Computed values

Q: What does optB88-vdW//rev-vdW-DF2 give for the reaction AlF* → Al* + F* on W(110) (remark: the same calculation in rev-vdW-DF2 missed its lab check)?
A: The ETS − EIS, with the adsorbed reactant as initial state is 1.11 eV and the Ea,app (from the gas-phase reactant) is -1.46 eV.

Task: estimate the rev-vdW-DF2 result for the loss of one H atom from adsorbed CH3CH(CH3)OH to the Rh(111) surface, leaving CH3CH(CH2)OH* and H*, at a PF3 precoverage of 3.0 per nm² (1.01 nm² cell) (remark: this method missed its lab check on clean surfaces' barriers).
Answer: ETS − EIS, with the adsorbed reactant as initial state 0.76 eV and transition-state energy relative to that on the clean surface, both referenced to the gas phase -0.08 eV

Q: What does RPBE//rev-vdW-DF2 give for the F-transfer step from adsorbed CF2 to the Co(0001) surface, CF2* → CF* + F*?
A: The ETS − EIS, with the adsorbed reactant as initial state is 0.28 eV.

Task: estimate the RPBE//rev-vdW-DF2 result for Ta(NH)F2* → TaNF2* + H* on the N-terminated ε-TaN(10-11) surface.
Answer: ETS − EIS, with the adsorbed reactant as initial state 1.03 eV

Task: estimate the r²SCAN+rVV10//rev-vdW-DF2 result for the O-transfer step from adsorbed CH2CH(CH2)O to the Mo(321) surface, CH2CH(CH2)O* → CH2CHCH2* + O* (remark: the same calculation in rev-vdW-DF2 missed its lab check).
Answer: ETS − EIS, with the adsorbed reactant as initial state 0.23 eV

Task: estimate the RPBE//rev-vdW-DF2 result for the reaction SiH2OC(CH3)(CHC(CH3)(O))* → acac* + SiH2* on Ni(111) (acac: acetylacetonate) (remark: the saddle has no imaginary mode on a rigid slab).
Answer: ETS − EIS, with the adsorbed reactant as initial state 0.63 eV

Q: What does r²SCAN+rVV10//rev-vdW-DF2 give for the reaction cyclo[CCCH2CH2CCCH2CH]* → cyclo[CCCH2CH2CCCHCH]* + H* on Ru(0001) (remark: the same calculation in rev-vdW-DF2 missed its lab check)?
A: The ETS − EIS, with the adsorbed reactant as initial state is 0.66 eV.

Q: What does rev-vdW-DF2 give for the reaction ScCp2* → Sc(cyclo[CCHCHCHCH])(Cp)* + H* on Al/Sc-terminated Al3Sc(111) (remark: this method missed its lab check)?
A: The ETS − EIS, with the adsorbed reactant as initial state is 0.83 eV.

Task: estimate the optB88-vdW//rev-vdW-DF2 result for the loss of one F atom from adsorbed Al(C2H5)3F to the Al/Ir-terminated IrAl(110) surface, leaving Al(C2H5)3* and F* (remark: the same calculation in rev-vdW-DF2 missed its lab check; a bond is so stretched that an adsorbate may be little more than its pieces).
Answer: ETS − EIS, with the adsorbed reactant as initial state 1.49 eV

Q: What does r²SCAN+rVV10//rev-vdW-DF2 give for the reaction Cu(cyclo[CCHCHCHCH])(P(CH3)3)* → Cu(P(CH3)3)* + cyclo[CCHCHCHCH]* on Cu(111) (remark: the same calculation in rev-vdW-DF2 missed its lab check; the top lies below the separated reactants or products)?
A: The ETS − EIS, with the adsorbed reactant as initial state is 0.81 eV.

Q: What does optB88-vdW//rev-vdW-DF2 give for the reaction Mo(NH)(CO)* → Mo(CO)* + NH* on Mo/N-terminated β-Mo2N(001) (remark: the same calculation in rev-vdW-DF2 missed its lab check)?
A: The ETS − EIS, with the adsorbed reactant as initial state is 0.91 eV.

Q: What does rev-vdW-DF2 give for the reaction chain-C6* → CCCCC* + C* on Si-terminated C54-TiSi2(111) (chain-C6: a chain of bare carbon atoms) (remark: this method missed its lab check; the surface itself rearranges)?
A: The ETS − EIS, with the adsorbed reactant as initial state is 1.33 eV.

Q: What does rev-vdW-DF2 give for the cyclo[CH(SiCl2)CHCHCHCH](a) → cyclo[CH(SiCl)CHCHCHCH](a) + Cl(a) step on a NiSi2(111) slab with Si termination (remark: this method missed its lab check)?
A: The ETS − EIS, with the adsorbed reactant as initial state is 0.89 eV.

Q: What does optB88-vdW//rev-vdW-DF2 give for the cyclo[CH(SiI3)CHCHCHCH](a) → cyclo[CH(SiI2)CHCHCHCH](a) + I(a) step on a NbSi2(10-12) slab with Si termination (remark: the same calculation in rev-vdW-DF2 missed its lab check; the surface itself rearranges; the barrier may be too low, as DFT didn't follow the whole path)?
A: The ETS − EIS, with the adsorbed reactant as initial state is 0.43 eV and the Ea,app (from the gas-phase reactant) is -1.09 eV.

Task: estimate the r²SCAN+rVV10//rev-vdW-DF2 result for Al(CH3)2BrCl_ad → Al(CH3)2Cl_ad + Br_ad on Al-terminated γ-TiAl (110) (remark: the same calculation in rev-vdW-DF2 missed its lab check; the slab's lower magnetic state isn't used).
Answer: ETS − EIS, with the adsorbed reactant as initial state 0.56 eV

Task: estimate the rev-vdW-DF2 result for the reaction C2* → 2 C* on Ni/Si-terminated NiSi(111) (remark: this method missed its lab check).
Answer: ETS − EIS, with the adsorbed reactant as initial state 1.96 eV